| compound | space group | case | functional | result |
|---|---|---|---|---|
| BAl2N3 | Cc, no. 9 | -2% biaxial strain in the (100) plane | r²SCAN | unit cell dimension a 5.053 Å; cell parameter along the b axis 8.632 Å; c-axis lattice parameter 4.906 Å; D_calc 3.482 g cm⁻³; nearest-neighbor distance averaged over all atoms 1.672 Å; smallest first-neighbour distance of nitrogen 1.573 Å |
| AgCuAl2Te4 | I-4, no. 82 | - | PET-MAD-S 1.6 (machine-learned potential) | V/N 29 Å³ per atom |